Computed values

gaseous LaH(iPr)2⁺, doublet, cation of: hydridodiisopropyllanthanum by ωB97X-D3(BJ) → lowest Hirshfeld spin population on one isopropyl ligand 0.02, highest Hirshfeld spin population on one isopropyl ligand 0.86